Task: estimate the hybrid DFT (HSE06) result for ordered Cd0.6Hg0.4Se (R3m, rhombohedral).
Answer: volume per atom 29.2 Å³ per atom